Simulation summary

crystal	space group	case	method	remark	result
β-Si3N4	-	Pt-on-Si substitution, charge -4, Pt relaxed off the site, no free-carrier scattering, 1e20 defects/cm³, averaged over directions	PBEsol (partly with r²SCAN force constants) + T-matrix and Boltzmann transport	the same calculation in r2SCAN missed its lab check on dopants that give free carriers; the defect's scattering is probably a little low; this method makes the pure crystal's conductivity far too high	thermal resistivity increment ΔW (300 K) 21 m K/kW
ML HfSe2/ML Ga2Se3 vdW heterostructure (Ga2Se3 in the polar α-In2Se3 phase)	-	1×1 on 1×1 cells, the polar layer strained to fit, the polar layer's dipole away from HfSe2, which lies on its sixfold side	optB86b-vdW	not checked against measurements	theoretical VBM–CBM gap 0.44 eV
ZrO2 (polar orthorhombic Pca2₁) doped with Mg on 3.12% of the cation sublattice and charge-balanced by vacancies on 1.56% of O sites	-	(111) film at +3% biaxial strain, one quasi-random Zr31MgO63 cell, uniform polarization reversal with oxygen crossing the cation planes, through Pbcm	r²SCAN+rVV10	the polar phase is strongly distorted	V/N_cation at the transition state 34.52 Å³; theoretical VBM–CBM gap (at the transition state) 3.93 eV
the reaction Ti(NH3)Cl4* → TiCl4* + NH3* on N/Ti-terminated TiN(100)	-	-	harmonic transition-state theory on RPBE//rev-vdW-DF2	only an estimate, as no saddle converged	log10(kf/s⁻¹) at 200 °C 8.5; log10(kf/s⁻¹) at 300 °C 9.6; log10(kf/s⁻¹) at 400 °C 10.3
amorphous 1:2:1 indium-gallium-zinc oxide	-	O atom (bonded to 1 In, 2 Ga and 1 Zn; 2.98 Å from the defect) at interstitial H (charge -1; as a hydroxyl; nearest metals Zn at 2.3 Å, Zn at 2.4 Å, Ga at 2.5 Å, In at 2.7 Å and In at 3.0 Å)	r2SCAN	such values missed their lab check; a learned potential made the glass; metals trap two of the electrons, and in HSE06 such forms are almost never as stable as charge +1	C_Q(¹⁷O) 3.84 MHz; asymmetry parameter of the nuclear quadrupole interaction 0.70
Ta	Im-3m	randomly placed interstitial C atoms, 3.0 per 100 lattice sites, atoms at rest, averaged over directions	PBEsol + Kubo-Greenwood	not checked against measurements	residual resistivity ρ0 15.2 μΩ·cm; specific residual resistivity of the defects ρ0/c 5.1 μΩ cm per % of sites
CoSi	P2_13, cubic	V_CoV_Si	r2SCAN	not checked against measurements; a lower path may exist; uses lower magnetic states in which it wasn't relaxed	migration volume 0.6 Å³; ν0 (Vineyard) 4.2 THz; imaginary mode frequency at the transition state (absolute value) 3.3 THz
SiO2(101) surface (α-cristobalite) bearing 4.9 OH/nm² as single silanols	-	reaction O-SiMe2(NMe2)* + H2O → O-SiMe(NMe2)(OH)* + CH4 (co-reactant's ligand exchange; following O-H* + SiMe2(NMe2)2 → O-SiMe2(NMe2)* + HNMe2; the grafted Si is bonded to one O of the surface), 1.63 nm² cell	r²SCAN+rVV10	-	d_Si-O (new bond, final state) 1.69 Å; d_H-O (new bond, final state) 0.97 Å
ML PtSe2/ML Ga2S3 vdW heterostructure (Ga2S3 in the polar α-In2Se3 phase)	-	1×1 on 1×1 cells, the polar layer strained to fit, the polar layer's dipole away from PtSe2, which lies on its sixfold side	HSE06 on r²SCAN+rVV10 geometries	not checked against measurements	energy of the valence band top at the Gamma point measured from the vacuum level above -6.110 eV; VBM weight on layer 1 from the bottom 0.00 %; VBM weight on layer 2 from the bottom 100 %; conduction band minimum at Γ relative to the top vacuum level -5.153 eV; layer-projected weight of the conduction band minimum (CBM) on layer 1 from the bottom 97 %; layer-projected weight of the conduction band minimum (CBM) on layer 2 from the bottom 3 %
non-crystalline CaMgSi2O6	-	reaction Mg-O + H2O → Mg-OH + H-O of one molecule with one Mg-O bond, at one 2.01 Å bond picked as typical, with the attacked Mg bonded to 6 O, and the leaving O to 1 Si, 2 Mg and 1 Ca at angles of 100°, 110° and 126° to the bond	rev-vdW-DF2 on r²SCAN+rVV10 geometries	not checked against measurements; a learned potential made the glass; other bonds change too; the search is unsure in glasses with a metal	pre-reaction complex (PRC) formation energy from the free gas molecule and the empty glass host 0.23 eV
amorphous 2:1:1 indium-gallium-zinc oxide	-	O atom (bonded to 3 In and 1 Ga; 2.61 Å from the defect) at interstitial H (charge -1; as H on metal; nearest metals Ga at 1.5 Å, In at 2.3 Å, In at 2.9 Å, In at 3.1 Å and In at 3.3 Å)	HSE06 on r²SCAN geometries	such values missed their lab check; a learned potential made the glass; usually not the lowest form at this charge; includes a lasting rearrangement of the glass	C_Q(¹⁷O) -2.58 MHz
Al(CH3)Cl2* dissociation into AlCl2* and CH3* on Cu(111)	-	-	optB88-vdW//rev-vdW-DF2	this method puts whole depositions too far uphill	energy change of the surface reaction, each species adsorbed on its own 0.60 eV
the gas-phase dissociative electron attachment e⁻ + Co(allyl) → Co + allyl⁻	-	-	ωB97M-V//ωB97X-D3(BJ)	not checked against measurements	thermodynamic energy threshold E_thr at 0 K 1.48 eV
β-ZrF4(100) slab with one ZrF4 unit added	-	reaction Zr* + 4 F* + Hacac(g) → ZrF3(acac)(g) + HF(g) at the added Zr atom (originally bonded to 6 F), 1.54 nm² cell	r²SCAN+rVV10	this method missed its lab check on which materials etch	energy change of the overall reaction per etched atom 1.81 eV
gas-phase reaction BMe2(OtBu) → BMe(OtBu) + Me	-	-	ωB97M(2)//PBE0-D3(BJ)	not checked against measurements	bond dissociation enthalpy, ΔH_298 420.7 kJ mol⁻¹
amorphous InGaZnO4 of low density (4.75 g/cm³)	-	Zn atom (bonded to 4 O at 1.94 to 2.04 Å), defect-free, quenched sample 7	HSE06 on r²SCAN geometries	such values missed their lab check; a learned potential made the glass	C_Q (e²qQ/h) of ⁶⁷Zn 16.2 MHz